formula & space group & system & theory & remark & result \\
\hline
Ga1 Ni2 Sb1 & No. 31 & (001)-plane biaxial strain: +3.6%, cell clamped out of plane & DFT (PBEsol) & - & density of states within about 0.2 eV of the Fermi level 0.356 states/eV per atom; energy relative to the unstrained cell 33.54 meV/atom; mean in-plane stress, positive in tension 9.477 GPa \\
Ru2Rh & Cmcm & - & DFT (PBE) & - & density of states within about 0.2 eV of the Fermi level 0.831 states/eV per atom \\
C4 Sc1 Ti3 & No. 65 & - & revPBE & - & density of states within about 0.2 eV of the Fermi level 0.271 states/eV per atom \\
C1 Ge1 Sn2 & No. 187 & - & DFT (LDA) & - & density of states within about 0.2 eV of the Fermi level 0.664 states/eV per atom \\
Bi2 S3 Sc2 & No. 166 & lattice fixed to that of Sc2Bi2Se3 & PBE+D3(BJ) & - & density of states within about 0.2 eV of the Fermi level 0.825 states/eV per atom \\
S2 Ti1 & No. 164 & uniaxially strained by -2.4% along [1-100] & DFT (LDA) & - & density of states within about 0.2 eV of the Fermi level 0.219 states/eV per atom; mean Fermi velocity 4.233 10⁵ m/s; energy relative to the unstrained cell 5.115 meV/atom; uniaxial stress, positive in tension -3.897 GPa \\
Cd & No. 191 & - & DFT (r2SCAN) & - & density of states within about 0.2 eV of the Fermi level 0.371 states/eV per atom \\
Ir1 Mn6 N2 Ni1 & No. 123 & P = 5 GPa & DFT (r2SCAN) & - & density of states within about 0.2 eV of the Fermi level 1.153 states/eV per atom \\
HfWN & P31m & - & DFT (LDA) & - & density of states within about 0.2 eV of the Fermi level 0.293 states/eV per atom \\
As2 Co1 Ni1 Si2 & No. 160 & - & DFT (LDA) & - & density of states within about 0.2 eV of the Fermi level 0.428 states/eV per atom \\
Li2 O6 Os1 Ta1 & No. 146 & +1.2% (0001) biaxial strain & DFT (PBE) & - & density of states within about 0.2 eV of the Fermi level 0.281 states/eV per atom; spin polarisation near the Fermi level 34.64 %; largest spin moment on one atom 1.779 μB; energy relative to the unstrained cell 1.863 meV/atom; mean in-plane stress, positive in tension 2.583 GPa \\
NiSi & Pmmn & +1.5% biaxial strain in the (001) plane & DFT (PBE) & - & density of states within about 0.2 eV of the Fermi level 0.300 states/eV per atom; mean Fermi velocity 5.690 10⁵ m/s; energy relative to the unstrained cell 4.793 meV/atom; mean in-plane stress, positive in tension 4.365 GPa \\
Ir2 Ni1 Pt1 Si4 & No. 6 & [001] axis strained by +4.5%, remaining dimensions unchanged & DFT (PBE) & - & density of states within about 0.2 eV of the Fermi level 0.259 states/eV per atom; energy relative to the unstrained cell 23.88 meV/atom; uniaxial stress, positive in tension 11.46 GPa \\
As1 I1 Sn2 & No. 166 & - & DFT (LDA) & doubtful & density of states within about 0.2 eV of the Fermi level 0.130 states/eV per atom \\
Ga2 Nb1 Ti1 & No. 47 & - & revPBE & - & density of states within about 0.2 eV of the Fermi level 0.494 states/eV per atom; mean Fermi velocity 4.719 10⁵ m/s \\
Mo4 Ru1 & No. 139 & P = 1.5 GPa & DFT (PBEsol) & - & density of states within about 0.2 eV of the Fermi level 0.850 states/eV per atom \\